Calculated properties

According to GGA-PBE, the (11-20) surface of Zn2SSe (R3m) (4.0 Å film) has a surface energy of 0.26 J/m².